Computed values

Crystal, System, Functional, Remark, "log10 of the lowest-barrier hop rate per second, H2 → H on metal + hydroxyl, charge 0, 100 °C", "log10 of the lowest-barrier hop rate per second, H2 → H on metal + hydroxyl, charge 0, 250 °C", "log10 of the lowest-barrier hop rate per second, H2 → H on metal + hydroxyl, charge 0, 400 °C"
molecule of H2 occupying an interstice of a low-density amorphous InGaZnO4 network (mass density 4.75 g/cm³), averaged over sites neighbouring voids, r2SCAN + transition-state theory, a learned potential made the glass; not checked against measurements, 7.1, 8.3, 9.0